Task: estimate the DFT (r2SCAN) result for Pb5Si4C3 (space group Pm) (remark: doubtful: the result may have an error that comes from the set-up or the analysis).
Answer: average distance from the Pb site to its first coordination shell 2.567 angstrom

Task: estimate the DFT (r2SCAN) result for Ge3PbC4 (space group Pm).
Answer: average distance from the Pb site to its first coordination shell 2.886 angstrom

Task: estimate the hybrid DFT (HSE06) result for Pb3SiO5 (space group I4/mcm) (at the lattice parameters of Ba3SiO5) (remark: doubtful: two programs disagree under PBEsol).
Answer: average distance from the Pb site to its first coordination shell 2.928 angstrom

Task: estimate the DFT (r2SCAN) result for La5Pb4 (space group C2/m).
Answer: average distance from the Pb site to its first coordination shell 3.236 angstrom